At the PBEsol on HSE06 geometries level, the Sn–Lu complex (SnHf–LuHf) in monoclinic hafnium oxide in P2₁/c, No. 14 (charge 0, spin 1/2, about C1 symmetry, nucleus: Hf with 7 O at 2.03 to 2.21 Å, 2.21 Å from the atom with the most spin) (remark: the isotropic part lacks core polarization) shows a ¹⁷⁷Hf Fermi contact hyperfine interaction of -8.46 MHz and a ¹⁷⁷Hf anisotropic hyperfine parameter b (A∥ = a + 2b) of -0.36 MHz.

At the r2SCAN ΔSCF on r2SCAN+rVV10 geometries level, a C atom (bonded to H, 2 C and Ru, and to Mo of the surface) of intact adsorbed Ru(EtCp)2 on bare Mo(110) (coverage 0.89 per nm²) (remark: its lab check passed, but had no case like this; partly dissociated, with a bond stretched by over 18%) shows a C 1s core-level binding energy relative to E_F (calibrated against one experimental peak) of 284.18 eV.

At the rev-vdW-DF2 level, Hf(NH₃)Br₃* → HfBr₃* + NH₃* on Hf/N-terminated HfN(100) shows a transition-state Hf–N bond length for the bond being broken of 3.71 Å, an imaginary frequency of the transition state (magnitude, rigid slab) of 187 cm-1, a q_ads(TS), net Bader charge of -0.73 e and a ZPE correction to E_a,fwd of -0.05 eV.

According to RPBE//r2SCAN+rVV10, the reaction GeH3* + H* → GeH2* + H2(g) (elimination from an adsorbed fragment; the group's H leaves with the other site's H) at two bonded surface atoms (Ge-GeH3 and Ge-H) on otherwise H-terminated Ge(110) (cell cross-section 1.36 nm² parallel to the surface) (remark: not checked against measurements) has an E_rxn to the isolated products, best site sampled of 1.19 eV.